BaLiSi (P6<sub>3</sub>/mmc) by MACE-MPA-0 (machine-learned potential) (remark: without LO-TO splitting) => ω<sub>max</sub>(Γ) 289 cm^-1
Ir<sub>7</sub>Sn (Fm-3m), uniaxial [110] strain of +2.4% by GGA-PBEsol => DOS within ~0.2 eV of E<sub>F</sub> 0.827 states/eV per atom, strain energy E<sub>s</sub> 11.30 meV atom⁻¹, σ (uniaxial, tension positive) 10.06 GPa
MgCu<sub>4</sub>P<sub>2</sub> (R-3m) by SevenNet-0 (machine-learned potential) => incompressibility 113 GPa
Pd<sub>2</sub>Pt<sub>2</sub>Cu (Cmcm) by SevenNet-0 (machine-learned potential) (remark: without LO-TO splitting) => ω<sub>max</sub>(Γ) 197 cm^-1
Al<sub>3</sub>PtAu<sub>2</sub> (P4/mmm) by HSE => calculated band gap E<sub>g</sub> 0.00 eV
Zr<sub>2</sub>IrNi (Amm2) by GGA-PBEsol => DOS within ~0.2 eV of E<sub>F</sub> 0.774 states/eV per atom, avg. Fermi velocity v<sub>F</sub> 3.343 10⁵ m/s
Ag<sub>6</sub>AlSn<sub>3</sub> (Cm) by PET-OMAD-S (machine-learned potential) => shear modulus (VRH average) 16.39 GPa, Young's modulus E in the Hill approximation 45.72 GPa, ν<sub>H</sub> 0.395, longitudinal sound velocity v<sub>l</sub> (polycrystalline) 3.278 km/s, polycrystalline shear wave velocity 1.366 km/s, θ<sub>D</sub> from the mean sound velocity 171.0 K
Cs<sub>2</sub>TlAs (Amm2) by r²SCAN => mean atomic volume 44.5 Å³/atom
Fe<sub>3</sub>CoAl<sub>4</sub> (P4/mmm), 8 GPa by GGA-PBEsol => lattice constant a 2.802 Å, c-axis length 11.22 Å, density 6.303 g/cc, mean nearest-neighbour distance 2.427 Å, shortest center-to-vertex distance in the Co coordination polyhedron 2.428 Å, longest Co–neighbour distance in the first coordination sphere 2.428 Å
NpSi2 (C2/c), +3.6% uniaxial strain along [010] by MACE-MPA-0 (machine-learned potential) => mean atomic volume 18.7 Å³/atom
Mn2SnGe (I4mm), +3% biaxial strain in the (001) plane by r²SCAN => strain component in the direction normal to (001) -2.134 %
MoCrSb<sub>4</sub> (Cm), +2.4% biaxial strain parallel to (001) by r²SCAN => longest Cr–neighbour distance in the first coordination sphere 3.091 Å, strain component in the direction normal to (001) -1.484 %
hexagonal La<sub>2</sub>O<sub>3</sub> (P-3m1), uniaxial ε_[11-20] = +2%, ε<sub>⊥</sub> = 0 by BLYP (remark: doubtful) => hole conductivity effective mass (directional harmonic mean) 1.903 m0
HfZrTi<sub>2</sub>Se<sub>2</sub>Te<sub>6</sub> (Pm) by rev-vdW-DF2 => DOS within ~0.4 eV of E<sub>F</sub> 0.441 states/eV per atom
Au<sub>5</sub>Al (Pmmn) by HSE => ΔH<sub>f</sub> -0.18 eV per atom
Li8Pb (I4/mmm), on the lattice of Li8Ge by mBEEF => DOS within ~0.2 eV of E<sub>F</sub> 0.365 states/eV per atom
C8H26Al2N4 (P-1), at 1.5 GPa by GW (G0W0 from PBE) => calculated band gap E<sub>g</sub> 5.99 eV
La<sub>2</sub>AsBi (P4/mmm) by r²SCAN => total energy with respect to the R-3m-ordered phase 51.93 meV atom⁻¹
FeNiB<sub>2</sub> (Imma) by r²SCAN+rVV10 (remark: doubtful: it includes the strain energy of another functional's geometry) => ΔH<sub>f</sub> -0.24 eV per atom
Cd<sub>3</sub>SnSe<sub>2</sub>Te<sub>2</sub> (P4mm) by GGA-PBEsol => mean atomic volume 25.7 Å³/atom
antifluorite K<sub>2</sub>ReCl<sub>6</sub> (Fm-3m) by SCAN (remark: not the ground state) => largest local magnetic moment (spin contribution) 2.254 μ_B; vs observed: ordered moment 2.7 μB (for Re, neutron diffraction)
KIn<sub>3</sub>P<sub>2</sub>Te<sub>2</sub> (P-4m2) by SevenNet-l3i5 (machine-learned potential) (remark: doubtful: the cell is unstable against strain in DFT) => shear modulus (VRH average) 7.36 GPa, Young's modulus E in the Hill approximation 20.46 GPa, elastic constant C<sub>11</sub> 57.53 GPa, elastic constant C<sub>12</sub> 13.24 GPa, elastic constant C<sub>13</sub> 20.74 GPa, elastic constant C<sub>33</sub> 54.05 GPa
Ag4Sn (R-3m) by GGA-PBEsol => incompressibility 95 GPa
Fe14CoNi (I4/mmm) by MACE-MPA-0 (machine-learned potential) => mean atomic volume 11.8 Å³/atom